Computed values

HSE predicts that pyrite-type SnO2 [Pa-3, cubic] ([110], [001] shear strain component = +2.25%) has a mean distance to the nearest neighbour of 2.068 Å, a shortest distance from Sn to its first shell of neighbours of 2.059 Å and a longest distance from Sn to its first shell of neighbours of 2.096 Å.
PET-OMAD-S (machine-learned potential) gives tetragonal ScMg2Sb [P4/mmm, tetragonal] a bulk modulus of 50 GPa.
MACE-MPA-0 (machine-learned potential) predicts that rhombohedral Ba2SrMn2O8 [R-3m, rhombohedral] (ε_biax = -1.5% in the (0001) plane) (remark: without LO-TO splitting) has a highest zone-center phonon frequency of 840 cm⁻¹.
BEEF-vdW predicts that orthorhombic GaAl2BAs4 [Pmm2, orthorhombic] (remark: without LO-TO splitting) has a highest zone-center phonon frequency of 562 cm⁻¹.
GAM gives Sc3Pt2Sn3 [P-62m] a formation energy of -0.7 eV per atom.
r²SCAN predicts that trigonal La3O2S [P-3m1, trigonal] (lattice parameters set to La3N2S values) has a resistivity at 300 K of 55 μΩ cm.
GGA-PBEsol gives Mg2ZnCu3 [R-3m] a density of states within about 0.2 eV of the Fermi level of 0.388 states/eV per atom, a Drude plasma energy (mean over directions) of 7.512 eV, a Drude plasma energy (in the basal plane) of 7.235 eV, a Drude plasma energy (along c) of 8.038 eV, a resistivity times mean free path, ρλ (mean over directions) of 8.404 10⁻¹⁶ Ω m² and a resistivity times mean free path, ρλ (in the basal plane) of 8.907 10⁻¹⁶ Ω m².
GGA-PBEsol gives orthorhombic Zn7Se6Te [Imm2, orthorhombic] a bulk modulus of 62 GPa.
GGA-PBEsol predicts that cubic CaMg2La [Fm-3m, cubic] has a lattice constant a of 7.837 Å, a density of 3.140 g/cm³ and a mean distance to the nearest neighbour of 3.394 Å.
PET-MAD-S 1.6+D3(BJ) (machine-learned potential) predicts that beta-cristobalite SiO2 [I-42d, tetragonal] (-2% strain applied along the [110] axis) has an energy relative to the unstrained cell of 1.176 meV/atom and a uniaxial stress, positive in tension of -1.027 GPa.
PET-OMAD-S (machine-learned potential) predicts that orthorhombic Pb3SiO8 [Immm, orthorhombic] has a volume of 13 Å³ per atom.
r²SCAN predicts that Lu2Al2GaN5 [R-3m] has a volume of 11 Å³ per atom.